Computed values

zincblende Si0.5Ge0.5, pair made of an interstitial H atom and an interstitial O atom, an ordered alloy, charge 0, spin 1/2, about Cs symmetry, nucleus: Si with 4 Ge at 2.38 to 2.40 Å, 2.38 Å from the atom with the most spin
functional: PBEsol on HSE06 geometries
remark: this charge is never the stable one; the isotropic part lacks core polarization
isotropic ²⁹Si hyperfine parameter A_iso: -22.0 MHz
²⁹Si anisotropic HFCC A_aniso (A∥ = A_iso + 2A_aniso): -3.03 MHz

decomposition of adsorbed Mo(CH3)Cl to adsorbed MoCl and adsorbed CH3 on the Mo(321) surface
functional: optB88-vdW//rev-vdW-DF2
remark: the same calculation in rev-vdW-DF2 missed its lab check
ETS − EIS, with the adsorbed reactant as initial state: 0.19 eV

otherwise H-covered Si(001)-2×1 with unrebonded SB steps, reaction Si2H5* + H* → SiH2* + SiH4(g) (elimination from an adsorbed fragment; the group's SiH3 leaves with the other site's H) at two neighbouring atoms of a step's edge (Si-Si2H5 and Si-H), 4.73 nm² cell
functional: transition-state theory on HSE06-D3(BJ)//r2SCAN+rVV10
remark: not checked against measurements
base-10 logarithm of the barrier-crossing rate constant in s⁻¹ at 400 °C: -6.3
base-10 logarithm of the barrier-crossing rate constant in s⁻¹ at 600 °C: -1.8
base-10 logarithm of the barrier-crossing rate constant in s⁻¹ at 800 °C: 1.0
base-10 logarithm of the barrier-crossing rate constant in s⁻¹ at 1000 °C: 3.0

amorphous TiO2 with 4.1×10¹⁴ OH/cm², MoO2Cl2 adsorbed on a full inhibitor layer of bis(dimethylamino)dimethylsilane (bound by SiMe2(NMe2)2 + H* → SiC4H12N* + C2H7N; 2.0 per nm²), less one molecule per cell,, A = 1.46 nm², P = 10 Pa
functional: transition-state theory on optB88-vdW//r2SCAN+rVV10
remark: not checked against measurements; one patch of a glass that a learned potential made; with estimated vibrations
log10 of the equilibrium site occupancy (fraction of sites) by the intact molecule at 400 °C, neglecting reactions: -5.5

gaseous GeH3F, name: fluorogermane
functional: ωB97M-V without VV10//ωB97X-D3(BJ)
μ_tot: 2.26 D

Mo-site Cr in free-standing 2H-MoS2 single layer
functional: hybrid DFT (HSE06)
remark: such sites, shapes and spins missed their lab check
separation between the Cr atom and its closest neighbour, S, for q = +1: 2.32 angstrom
Bader (QTAIM) charge of the Cr atom, q = +1: 1.23 e
separation between the Cr atom and its closest neighbour, S, for q = 0: 2.33 angstrom
Bader (QTAIM) charge of the Cr atom, q = 0: 1.22 e
separation between the Cr atom and its closest neighbour, S, for q = -1: 2.30 angstrom
Bader (QTAIM) charge of the Cr atom, q = -1: 1.25 e

atomic oxygen on the (111) surface of iridium precovered with 1.9 ethylcyclopentadienyl groups per square nanometer, 1.61 nm² surface supercell
functional: rev-vdW-DF2
Bader net charge Q_ads: -0.82 e
ΔΦ (after minus before adsorption): 0.05 eV
ω_max of the adsorbate (harmonic): 482 1/cm

the reaction SiHBr2* → SiHBr* + Br* on Si/Ti-terminated C54-TiSi2(131) (axes a < b < c)
functional: r2SCAN+rVV10//rev-vdW-DF2
remark: not checked against measurements
reaction energy with each species adsorbed separately: -1.03 eV

non-crystalline InGaZnO4 formed by cooling at 3 kelvin per picosecond, In atom (bonded to 5 O; 2.50 Å from the defect) (the higher in shift of 2 such) at an O vacancy holding two H (charge +2; as one H on metal and a hydroxyl; the missing O was bonded to 2 In and 1 Zn; nearest metals In at 2.1 Å, Zn at 2.1 Å, In at 2.2 Å, Ga at 2.9 Å and Zn at 3.4 Å)
functional: DFT (r2SCAN)
remark: not checked against measurements; a learned potential made the glass; without the cell's charged background, about 0.2 eV higher per unit of positive charge; with the core hole its sign may differ
In 1s XPS binding energy shift (initial-state approximation) referenced to the mean of all In sites in the defect-free film: 0.64 eV
initial-state In 1s core-level shift (CLS) from the same atom's binding energy in the pristine structure: 0.70 eV

H2(ads) on Si-terminated t-MoSi2(112) (O precoverage = 14.5 nm⁻²), 1.24 nm² surface supercell
functional: rev-vdW-DF2
remark: this method missed its lab check on clean surfaces; the surface itself rearranges; the layer has a lower arrangement that the search missed; may include a further rebuilding of the surface
adsorption energy E_ads (negative = bound): -0.09 eV
shift in adsorption energy vs. the clean surface (positive if weaker): -0.03 eV

decomposition of adsorbed SiI(CH3)3 to adsorbed SiI(CH3)2 and adsorbed CH3 on the Cu(111) surface
functional: rev-vdW-DF2
remark: not checked against measurements; an adsorbate has partly split
reaction energy with each species adsorbed separately: 0.25 eV

gaseous As4, name: tetraarsenic
functional: B2GP-PLYP-D3(BJ)//ωB97X-D3(BJ)
remark: not checked against measurements; spin-contaminated
vertical detachment energy (VDE) of the anion: 1.47 eV

amorphous In-Ga-Zn oxide (In:Ga:Zn = 1:3:2), In atom (bonded to 5 O and 1 H; to 5 O without the defect; 1.91 Å from the defect) at interstitial H (charge -1; as H on metal; nearest metals Zn at 1.8 Å, In at 1.9 Å, Ga at 2.7 Å, In at 3.2 Å and Ga at 3.2 Å)
functional: LAK on r2SCAN geometries
remark: such values missed their lab check, which had only other elements; a learned potential made the glass; usually not the lowest form at this charge
indium-115 quadrupolar coupling C_Q: 296 MHz

C (Fd-3m), under uniaxial tension along [111], all other stress components relaxed
functional: DFT (r2SCAN)
lowest phonon frequency at 12.5% tensile strain (small-supercell wavevectors, translational modes excluded, negative if imaginary): 13.45 THz

the gas-phase reaction Co(iPr-amd)2 → Co(iPr-amd)(CH3) + CH3CH(CH3)NC(CH3)NCHCH3, iPr-amd: N,N'-diisopropylacetamidinate
functional: transition-state theory on PBE0-D3(BJ) with Lindemann falloff
remark: the same calculation in ωB97M-V missed its lab check on main-group rates; the saddle lies below the separated products
log10 of the pressure-dependent rate constant in s⁻¹ at 300 °C and 100 Pa of N2: -6.9

gas-phase dissociative electron attachment e⁻ + SbCl2(SMe) → SbCl2 + SMe⁻
functional: CCSD(T)//ωB97X-D3(BJ)
remark: not checked against measurements
reaction threshold energy from thermochemistry at 0 K: 0.73 eV

gaseous CF3CF=CHF, name: (Z)-1,2,3,3,3-pentafluoropropene
functional: ωB97M-V//ωB97X-D3(BJ)
remark: the ion is twisted about the double bond; the ion is at best metastable
C 2p component of the MO hosting the attached electron after geometry relaxation of the anion: 69 %
F 2p component of the MO hosting the attached electron after geometry relaxation of the anion: 14 %
C 2s component of the MO hosting the attached electron after geometry relaxation of the anion: 8 %
fraction of the relaxed anion's excess-electron orbital outside the occupied free-atom shells: 8 %
root-mean-square (RMS) radius of the orbital occupied by the extra electron in the geometry-optimized anion: 1.8 angstrom

•Si≡Si3 defect near the Si2N2O/Si(001) interface, 1.0 Å into the Si from interface 2, total charge 0, reaction: Si-H → H in one of that atom's back bonds
functional: r2SCAN + harmonic transition-state theory
remark: one path at one site in one model; only H's modes are counted; no tunnelling; the same calculation in HSE06 missed its lab check
deuterium kinetic isotope effect (kH/kD) on the forward rate constant at 125 °C: 1.9
deuterium kinetic isotope effect (kH/kD) on the forward rate constant at 400 °C: 1.6
reverse-rate isotope ratio, H over D, at T = 125 °C: 1.5
reverse-rate isotope ratio, H over D, at T = 400 °C: 1.4

h-BN (P6_3/mmc), Sb-for-B substitution
functional: DD-RSH-CAM
r_min(Sb–N), charge state q = -2: 2.03 angstrom
Δr(Sb) from the lattice site, q = -2: 1.10 angstrom

clean (100)-oriented TiN surface, C atom (in C5H9O2; bonded to 4 C) of reacted tBuCOOH (split into C5H9O2 (on Ti) and H (on Ti)), coverage 0.86 × 10¹⁴ cm⁻²
functional: r2SCAN+rVV10
remark: other products may be lower
length of the shortest carbon–carbon bond: 1.52 angstrom
maximum C–C bond length: 1.54 angstrom
height along the surface normal, measured from the adsorbate-free slab's topmost heavy atom: 4.1 angstrom

Hf2Ni2Sn (P4/mbm)
functional: DFT (PBEsol)
remark: not checked against measurements; the lattice has imaginary phonons at 295 K in one or more functionals
total Fermi surface area, summed over both spins: 18.4 Å⁻²
⟨vF⟩: 4.87 ×10⁵ m/s
N(EF): 0.411 states/(eV atom)

bare NiAl(110), C atom (bonded to N and 2 C; 3.2 Å above the adsorbate-free surface's top heavy atom) of intact adsorbed benzotriazole, coverage 1.08 per nm²
functional: RPBE ΔSCF on r2SCAN+rVV10 geometries
remark: its lab check passed, but had no case like this
binding energy Eb of the carbon 1s level with respect to the Fermi energy after calibration to one experimental line: 285.88 eV

the Ni vacancy on Si-terminated MnP-type NiSi(011), ideal cut, lowest-energy termination
functional: DFT (PBEsol)
remark: not checked against measurements
E_f^eff at 300 °C (relative to stoichiometric bulk): 0.75 eV

CsCl-type RuAl(110) / S (7.9 atoms/nm²) / CsCl-type RuAl(110) stack, stacking from bottom to top, close-packed rows parallel
functional: DFT (r2SCAN)
remark: an idealized interface
Bader net charge per nm² of interface, S: -6.4 e/nm²

S_Co in CoSi(100) (Co/Si-terminated, site depth 4.3 Å), S displaced from the lattice site after relaxation
functional: r2SCAN+rVV10 on rescaled rev-vdW-DF2 geometries
remark: the same calculation in rev-vdW-DF2 missed its lab check on pure metals; the slab may have a lower magnetic state; the clean slab may be magnetic
substitutional formation energy (S from H2S(g) − H2(g), Co to ferromagnetic solid Co): 4.74 eV

chlorinated α-Al2O3(0001), with 5.1 terminal Cl and 5.1 bridging OH per nm², etch step *AlCl + *OH + HCl(g) → *AlCl-Cl + H2O(g) (HCl turning OH into H2O), surface unit cell of 1.37 nm²
functional: ωB97M-V//r2SCAN+rVV10
remark: not checked against measurements; the product is barely a minimum
energy of the adsorbed product state with respect to the separated reactants: 1.37 eV

Si3N4 on the polar planes of GaN, N atom (bonded to 3 Si at 1.68 to 1.71 Å; 3.6 Å into the amorphous Si3N4 from the interface at the N face (000-1) of GaN) in a stack
functional: PBEsol ΔSCF on HSE06 geometries
remark: atoms' shifts narrowly missed their lab check; one small model of the interface; includes this model's interface dipole
N 1s BE shift (reference: mean peak position inside the GaN): -0.21 eV
initial-state contribution to the N 1s core-level shift relative to the mean line inside the GaN: -1.18 eV
final-state (relaxation) component of the N 1s chemical shift referenced to the mean peak position inside the GaN: 0.97 eV

cleavage of the Si–N bond by aqueous HF2⁻ in the Si(CH3)(NH2)2-NHSiH3 cluster model of SiCN, extra explicit waters: 3, etchant: 1 M, mechanism: associative
functional: ωB97M-V/SMD//B3LYP-D4
remark: this method missed its lab check
relative Gibbs energy of the post-reaction complex (25 °C, separated reactants as zero): -6.7 kJ mol⁻¹

pre-reactive complex in the gas-phase insertion reaction of NbBr5 with SiCl2 to give Nb(SiBrCl2)Br4, S = 0
functional: r2SCAN-D4//ωB97X-D3(BJ)
remark: not checked against measurements
H_rel (298 K, separated reactants as zero): -68.7 kJ mol⁻¹

α-cristobalite SiO2(101) with a single-silanol density of 4.9 nm⁻², band of the Si-O stretch of OH bonded to Si (mixed with the bend of OH bonded to Si; motion of the slab's own bonds; 5 modes per cell) at the reacting site before the step O-H* + HfCl4 → O-HfCl3* + HCl, 1.6 nm² supercell
functional: r2SCAN+rVV10
mean internuclear distance r of the bonds taking part in the stretch: 1.630 angstrom
Cartesian interatomic force constant along the bond: 26.3 eV/Å²
contribution of the assigned motion to the band: 50 %

gaseous Fe(CO)(NO)2, name: carbonyldinitrosyliron
functional: binary-encounter-Bethe (BEB) theory on Hartree-Fock orbitals with an ωB97M-V threshold
remark: not checked against measurements; its ionization threshold is unsure; Hartree-Fock's electronic state may differ from DFT's; spin-contaminated
peak total electron-impact ionisation cross-section: 10.5 Å²
electron energy at the peak of the ionisation cross section: 104 eV

bare m-ZrO2(-111) surface, surface O atom (bonded to 2 Zr, and to Hf of the adsorbate; level with the adsorbate-free surface's top heavy atom) beside the adsorbed product of the step Hf(NEtMe)4 → Hf(NEtMe)3* + NEtMe*, coverage 0.75 × 10¹⁴ cm⁻²
functional: r2SCAN on r2SCAN+rVV10 geometries
remark: the product may have lower forms
O Bader charge (ground state): -1.28 e
Bader charge on core-ionised O, counting the hole's positive charge: -0.79 e